Calculated properties

| formula | symmetry | case | experiment | method | remark | result |
|---|---|---|---|---|---|---|
| orthorhombic O₅Ta₂ | Pbam | biaxial ε∥ = +1.2%, (010) plane | - | DFT-LDA | doubtful | harmonic average of the effective mass of holes over crystal directions 5.715 m₀ |
| rhombohedral Al₃As₄In₂Sb | R3m | - | - | GGA-PBEsol | - | E_form -0.25 eV/atom |
| corundum-type In₂O₃ | R3̄c | - | In2O3 (cubic, Ia-3): band gap 2.8 eV (direct) | GGA-PBE | - | calculated direct band gap 1.082 eV |
| rhombohedral S₃Sb₂ | R3̄m | - | - | PET-OMat-S+D3(BJ) (machine-learned potential) | - | Voigt–Reuss–Hill shear modulus 20.03 GPa; polycrystalline Young's modulus (Hill) 51.11 GPa; elastic stiffness constant C11 81.41 GPa; elastic stiffness constant C12 28.93 GPa; elastic stiffness constant C13 23.98 GPa; elastic stiffness constant C33 43.47 GPa |
| tetragonal MgNb₂Se₆ | P4₂/mnm | - | - | LAK | - | electronic density of states near the Fermi level (within about 0.4 eV) 0.249 states/eV per atom |
| monoclinic BaBrClO₆ | Cc | biaxial ε∥ = +1.6%, (010) plane | - | GGA-PBEsol | - | distance from barium to the furthest atom in its first coordination sphere 3.007 Å; lattice strain Δd/d0 of the (010) planes -2.252 % |
| trigonal CGe₂Si₂Sn | P3m1 | - | - | RPBE | - | calculated Eg 0.00 eV |
| monoclinic GaInN₂ | Cm | - | - | GGA-PBEsol | - | me* 0.07 m₀ |
| cubic SbTe | Fm3̄m | input structure in space group R3̄m | - | AM05 | doubtful | electronic density of states near the Fermi level (within about 0.2 eV) 0.658 states/eV per atom |
| FeCoB2 | I-4m2 | - | - | PET-OMat-S (machine-learned potential) | - | E_form -0.37 eV/atom |
| Heusler MnPd2Sb | Fm-3m | +1.6% uniaxial strain along [001], other dimensions held | unstrained MnPd2Sb (L2_1 Heusler, Fm-3m): saturation moment per atom 1.1 μB | r2SCAN+rVV10 | - | total magnetic moment per atom 1.12 Bohr magnetons per atom |
| MnFePtPd | Pmmm | - | - | GGA-PBE | not the ground state | total magnetic moment per atom 1.81 Bohr magnetons per atom |
| SrTiO3 | P4mm | at 1.5 GPa | SrTiO3 (Pm-3m) at ambient pressure: smallest direct gap 3.74 eV (photoelectrolysis quantum efficiency) | HSEsol | - | calculated direct band gap 3.607 eV |
| PtWSe4 | P2/m | at 4 GPa | - | DFT-LDA | - | electronic density of states near the Fermi level (within about 0.2 eV) 0.555 states/eV per atom |
| Ti2SiGe | P2/m | -3.6% uniaxial strain along [100] | - | GGA-PBEsol | - | electronic density of states near the Fermi level (within about 0.2 eV) 0.538 states/eV per atom; elastic strain energy 10.81 meV/atom; stress along the uniaxial loading direction (positive for tension) -6.447 GPa |
| monoclinic HfNi₂Si₄Zr | Pm | biaxial ε∥ = +0.75%, (001) plane | - | GGA-PBE | - | electronic density of states near the Fermi level (within about 0.2 eV) 0.293 states/eV per atom |
| trigonal Al₂B₄N₅Sb | P3̄m1 | - | - | PBE+D3(BJ) | - | cell volume per atom 12.2 A^3/atom |
| zinc-blende CdTe | - | +1% uniaxial deformation along [111] | - | WC | - | elastic strain energy 0.527 meV/atom; stress along the uniaxial loading direction (positive for tension) 0.515 GPa |
| rhombohedral GaO₆Sc₃ | R3 | same cell size and shape as In₃GaO₆ | - | GGA-PBE | - | mean nearest-neighbour distance 2.072 Å; mean distance d_avg of the 6 nearest atoms from the Sc site 2.186 Å |
| SnSiC2 | R3m | +2.4% biaxial strain in the (0001) plane | - | GGA-PBEsol | - | lowest zone-center optical phonon frequency (negative if imaginary) 168.2 cm-1 |
| monoclinic Al₄N₆ScY | Cm | - | - | GGA-PBEsol | - | cell volume per atom 11.9 A^3/atom |
| GaAl2Sb3 | P3m1 | at 1 GPa | - | HSE06@PBE | - | calculated direct band gap 1.220 eV |
| SnSi3Ge4 | Amm2 | +2.4% uniaxial strain along [010] | - | HSE | - | calculated direct band gap 0.518 eV |
| cubic CoRu | Pm3̄m | - | - | TPSS | - | total magnetic moment per atom 0.90 Bohr magnetons per atom |